Simulation summary

Q: What does HSE06 hybrid DFT give for strontium nitride hydride [R-3m]?
A: The heat of formation is -0.6 eV/atom.

Q: What does r2SCAN meta-GGA give for AlIr2Mo [P4/mmm]?
A: The heat of formation is -0.7 eV/atom.

Task: estimate the PET-OMat-S (machine-learned potential) result for PtPd2Ti3Ge2Si [Amm2].
Answer: heat of formation -0.8 eV/atom

Q: What does PET-OMat-S+D3(BJ) (machine-learned potential) give for Cd4MgSeTe4 [Cm]?
A: The heat of formation is -0.5 eV/atom.

Task: estimate the HSE06 hybrid DFT result for TlK2PO4 [Imm2].
Answer: heat of formation -2.0 eV/atom

Q: What does DFT (PBEsol) give for HfTi3P2 [I4mm]?
A: The heat of formation is -1.2 eV/atom.

Task: estimate the DFT (PBEsol) result for CuLaSrSe3 [P2_1/m].
Answer: heat of formation -1.6 eV/atom

Task: estimate the r2SCAN+D3(BJ) result for an ultrathin sheet of ThNAt [P4/nmm] (1 monolayer).
Answer: heat of formation -2.0 eV/atom

Q: What does SevenNet-0 (machine-learned potential) give for AgCuTiF8 [P3m1]?
A: The heat of formation is -2.1 eV/atom.

Q: What does GAM give for Ni2Mo [P6/mmm] (remark: doubtful: it includes the strain energy of another functional's geometry)?
A: The heat of formation is 0.0 eV/atom.

Task: estimate the optB88-vdW result for PdPt2Ni2Ru [I-4m2] (remark: doubtful: it includes the strain energy of another functional's geometry).
Answer: heat of formation 0.0 eV/atom

Task: estimate the PET-MAD-S 1.6 (machine-learned potential) result for Sn3In2Ba3 [Cmcm].
Answer: heat of formation -0.7 eV/atom

Task: estimate the DFT (PBEsol) result for Al2SbBi [I-42d].
Answer: heat of formation 0.0 eV/atom

Task: estimate the OFR2 result for InP [P42/mnm] (remark: doubtful: it includes the strain energy of another functional's geometry).
Answer: heat of formation -0.2 eV/atom
Experimentally, InP (sphalerite, F-43m) has a formation enthalpy of -0.477 eV/atom (298 K).

Q: What does r2SCAN+D4 give for LaSeS [Cm] (remark: doubtful: it includes the strain energy of another functional's geometry)?
A: The heat of formation is -2.1 eV/atom.

Q: What does r2SCAN meta-GGA give for Ru6Nb3TaCa2 [I4mm]?
A: The heat of formation is -0.3 eV/atom.